DFT results

1. La2NiZrS5 (space group Cmc21, No. 36): r2SCAN states at the Fermi level per eV per atom of its element (La 5d) 0.016, states at the Fermi level per eV per atom of its element (La 4f) 0.010, states at the Fermi level per eV per atom of its element (Ni 3d) 0.24, states at the Fermi level per eV per atom of its element (Zr 4d) 0.083, states at the Fermi level per eV per atom of its element (S 3p) 0.023
2. ErCu4Ag (space group F-43m, No. 216): r2SCAN states at the Fermi level per eV per atom of its element (Er 5d) 1.09, states at the Fermi level per eV per atom of its element (Cu 3d) 0.18, states at the Fermi level per eV per atom of its element (Ag 4d) 0.026
3. Zr4NiSi (space group P4/mcc, No. 124): r2SCAN states at the Fermi level per eV per atom of its element (Zr 4d) 0.76, states at the Fermi level per eV per atom of its element (Ni 3d) 0.26, states at the Fermi level per eV per atom of its element (Si 3p) 0.12
4. Li2CuAl2 (space group R-3m): r2SCAN states at the Fermi level per eV per atom of its element (Cu 3d) 0.039, states at the Fermi level per eV per atom of its element (Al 3p) 0.26
5. AuTeSe (space group P2/c, No. 13): r2SCAN+rVV10 states at the Fermi level per eV per atom of its element (Au 5d) 0.092, states at the Fermi level per eV per atom of its element (Te 5s) 0.018, states at the Fermi level per eV per atom of its element (Te 5p) 0.26, states at the Fermi level per eV per atom of its element (Se 4p) 0.20
6. Ba2CuZn3Ge4 (space group P-4m2, No. 115): r2SCAN states at the Fermi level per eV per atom of its element (Ba 5d) 0.25, states at the Fermi level per eV per atom of its element (Cu 3d) 0.19, states at the Fermi level per eV per atom of its element (Zn 3d) 0.013, states at the Fermi level per eV per atom of its element (Ge 4s) 0.029, states at the Fermi level per eV per atom of its element (Ge 4p) 0.46
7. Ca3LaRh8 (space group R3m): r2SCAN states at the Fermi level per eV per atom of its element (Ca 3d) 0.12, states at the Fermi level per eV per atom of its element (La 5d) 0.20, states at the Fermi level per eV per atom of its element (La 4f) 0.044, states at the Fermi level per eV per atom of its element (Rh 4d) 1.21
8. Sc2HfRu2 (space group Cmmm, No. 65): r2SCAN states at the Fermi level per eV per atom of its element (Sc 3d) 0.50, states at the Fermi level per eV per atom of its element (Hf 5d) 0.15, states at the Fermi level per eV per atom of its element (Ru 4d) 0.17
9. TiMo2B2 (space group P4/mbm, No. 127): r2SCAN states at the Fermi level per eV per atom of its element (Ti 3d) 0.38, states at the Fermi level per eV per atom of its element (Mo 4d) 0.29, states at the Fermi level per eV per atom of its element (B 2p) 0.040
10. Rh7In3 (space group C2/m, No. 12): r2SCAN states at the Fermi level per eV per atom of its element (Rh 4d) 1.19, states at the Fermi level per eV per atom of its element (In 5s) 0.14, states at the Fermi level per eV per atom of its element (In 5p) 0.17
11. Sc2W2Si2C (space group C2/m, No. 12): r2SCAN states at the Fermi level per eV per atom of its element (Sc 3d) 0.28, states at the Fermi level per eV per atom of its element (W 5d) 0.34, states at the Fermi level per eV per atom of its element (Si 3p) 0.060, states at the Fermi level per eV per atom of its element (C 2p) 0.046
12. Zr2ZnGa2 (space group C2/m, No. 12): r2SCAN states at the Fermi level per eV per atom of its element (Zr 4d) 1.30, states at the Fermi level per eV per atom of its element (Zn 3d) 0.030, states at the Fermi level per eV per atom of its element (Ga 4s) 0.012, states at the Fermi level per eV per atom of its element (Ga 4p) 0.20
13. LaNiPdAl5 (space group Imm2): r2SCAN states at the Fermi level per eV per atom of its element (La 5d) 0.46, states at the Fermi level per eV per atom of its element (La 4f) 0.084, states at the Fermi level per eV per atom of its element (Ni 3d) 0.30, states at the Fermi level per eV per atom of its element (Pd 4d) 0.14, states at the Fermi level per eV per atom of its element (Al 3p) 0.22
14. SnN2Te2 (space group C2/m): r2SCAN+rVV10 states at the Fermi level per eV per atom of its element (Sn 5s) 0.096, states at the Fermi level per eV per atom of its element (Sn 5p) 0.010, states at the Fermi level per eV per atom of its element (N 2p) 0.001, states at the Fermi level per eV per atom of its element (Te 5s) 0.002, states at the Fermi level per eV per atom of its element (Te 5p) 0.53
15. FeB-type HfB: r2SCAN states at the Fermi level per eV per atom of its element (Hf 5d) 0.62, states at the Fermi level per eV per atom of its element (B 2p) 0.084
16. Mn2Pd8Sn (space group C2/m, No. 12): r2SCAN states at the Fermi level per eV per atom of its element (Mn 3d) 0.14, states at the Fermi level per eV per atom of its element (Pd 4d) 0.25, states at the Fermi level per eV per atom of its element (Sn 5s) 0.097, states at the Fermi level per eV per atom of its element (Sn 5p) 0.40